{"formula": "beta-GaN", "xc": "HSE06@PBE", "computed min. direct gap [eV]": 3.022, "expt.": "band gap 3.23 eV (β, 300 K, direct)"}